First-principles data

- monoclinic AuRbSeTe$_2$ (C2/c): MACE-MPA-0 (machine-learned potential) (remark: without LO-TO splitting) highest Γ-point phonon frequency 188 cm-1
- orthorhombic InSc$_2$N$_3$ (Immm), at 5 gigapascals: BEEF-vdW (remark: without LO-TO splitting) highest Γ-point phonon frequency 553 cm-1